Simulation summary

HSE06 with spin-orbit coupling predicts that zinc blende ZnTe has a HSE06 band-gap energy (SOC included) of 1.92 eV, a ΔSO (HSE06+SOC) of 0.980 eV, a HSE06 spin splitting at the valence band maximum of 0.000 meV, a conduction-band-edge spin splitting calculated with HSE06 of 0.000 meV, a linear-in-k spin-splitting parameter of the conduction band edge from HSE06 of 0.00 eV Å and a Rashba contribution to the spin texture at the conduction band edge (HSE06) of 0.00 %. As measured, it has a band gap of 2.26 eV (298 K).